First-principles data

Co4HfNi4Zr (space group Cmmm) / DFT (r2SCAN) / density of states within about 0.2 eV of the Fermi level: 0.952 states/eV per atom / spin polarisation near the Fermi level: -51.38 % / largest spin moment on one atom: 1.836 μB
KLi7Ni2O6 (space group C2/m) / DFT (r2SCAN) / largest spin moment on one atom: 1.460 μB
BN2Sb (space group C2/m) / DFT (LDA) / density of states within about 0.2 eV of the Fermi level: 0.146 states/eV per atom
LaYAl2O6 (space group R32) / DFT-PBE (remark: doubtful: it includes the strain energy of another functional's geometry) / formation energy: -3.29 eV/atom
Al2FeNi2Zn (space group Pm), under uniaxial strain of +1% in the [001] direction / DFT-PBE / density of states within about 0.4 eV of the Fermi level: 0.623 states/eV per atom / spin polarisation near the Fermi level: -11.38 % / largest spin moment on one atom: 0.829 μB / energy relative to the unstrained cell: 0.682 meV/atom / uniaxial stress, positive in tension: 1.707 GPa
β-trisilicon tetranitride, initial space group P63/m / DFT (r2SCAN) (remark: doubtful: it includes the strain energy of another functional's geometry) / energy relative to the I-43d structure: -97.35 meV/atom
Be3MgO4 (space group I-42m), (100) plane strained biaxially by -1% / r2SCAN+D3(BJ) / computed band gap: 6.76 eV
AuO2Pb (space group P63/mmc) / DFT-PBE / volume: 19.1 Å³/atom
Al2B2O7Pb (space group R32) / DFT (r2SCAN) / computed smallest direct gap: 5.170 eV
1T-PtS2 (space group P-3m1), on the lattice of PtSe2 / hybrid DFT (HSE06) / computed band gap: 0.71 eV [experiment: unstrained PtS2 (P-3m1): band gap 0.95 eV (layer-type structure)]
sodium chromium oxide (space group C2/m) / hybrid DFT (HSE06) / largest spin moment on one atom: 2.847 μB
zirconium oxide (space group P42/nmc) / HSEsol / computed smallest direct gap: 5.759 eV [experiment: ZrO2 (tetragonal, P42/nmc): smallest direct gap 5.87 eV (film, nanostructure, 5 nm layers in Al2O3 nanolaminate, Al2O3 absorption subtracted, optical transmission and reflection)]
CdMgO10Zn8 (space group P3m1), under uniaxial strain of +2% in the [1-100] direction / MACE-MPA-0 (machine-learned potential) / energy relative to the unstrained cell: 1.671 meV/atom / uniaxial stress, positive in tension: 2.116 GPa
C4Nb2TaTi (space group P2/m), under uniaxial strain of +4.5% in the [100] direction / DFT (r2SCAN) / density of states within about 0.2 eV of the Fermi level: 0.339 states/eV per atom / energy relative to the unstrained cell: 32.13 meV/atom / uniaxial stress, positive in tension: 20.68 GPa
ordered ZnSe0.8Te0.2 (space group I-4m2), (100) plane strained biaxially by -2% / PBE+D3(BJ) / computed band gap: 0.99 eV
AlGaInP3 (space group Cm) / PBE0@PBE / computed band gap: 2.90 eV
Al2TaNbO8 (space group Cm), +0.75% biaxial strain in the (001) plane / DFT-PBE / energy relative to the unstrained cell: 1.369 meV/atom / mean in-plane stress, positive in tension: 2.688 GPa
CuNi (space group P-6m2), at 2.5 GPa / DFT-PBE / change in volume: -1.419 %
Br4TlY (space group Cmmm), under uniaxial strain of +0.75% in the [001] direction / DFT-PBEsol / mean electronic relative permittivity: 3.848
Al4PAs2Sb (space group Pm) / GFN1-xTB (tight binding) (remark: without LO-TO splitting) / highest zone-center phonon: 414 cm-1
IrO4Rh (space group Cmmm) / DFT-PBE / volume: 10.8 Å³/atom
BaOSeSr (space group P4/mmm) / HSE06@PBE / computed band gap: 3.24 eV
Ag3AuIn (space group R3m), (0001) plane strained biaxially by +1.5% / SevenNet-l3i5 (machine-learned potential) / energy relative to the unstrained cell: 2.070 meV/atom / mean in-plane stress, positive in tension: 1.133 GPa
Gd2Ge2Re3Si2 (space group P21/c) / PBE+U / magnetic moment: 1.56 μB/atom
3C-germanium carbide, (001) biaxial strain, ε_∥ = +3%, ε_⊥ = 0 / GFN1-xTB (tight binding) / hole mass (harmonic mean over directions): 0.438 m_e / energy relative to the unstrained cell: 24.32 meV/atom / mean in-plane stress, positive in tension: 9.805 GPa
Si2TiW (space group P-6m2) / MACE-MPA-0 (machine-learned potential) / volume: 14.6 Å³/atom
CdLi3 (space group Fm-3m), lattice parameters set to Li3Pt values / DFT-PBE (remark: without LO-TO splitting) / highest zone-center phonon: 452 cm-1
InAlAsBi (space group Pmm2), on the lattice of InAlAsSb / PET-MAD-S 1.6 (machine-learned potential) / lowest optical phonon at the zone centre (negative if imaginary): 46.58 cm⁻¹
ZrSSe (space group P3m1) / MACE-MPA-0+D3(BJ) (machine-learned potential) / formation energy: -1.50 eV/atom
Cd4Fe2Se3Te3 (space group Pm) / SevenNet-l3i5 (machine-learned potential) / volume: 30.2 Å³/atom
NiPtSi2 (space group Pmn21), under uniaxial strain of +2.25% in the [010] direction / DFT-PBE / longest distance from Ni to its first shell of neighbours: 2.876 Å / mean transverse strain: -0.798 %
ordered W0.6Mo0.4Si2 (space group C2/m), under uniaxial strain of +2% in the [010] direction / SevenNet-0 (machine-learned potential) / volume: 13.8 Å³/atom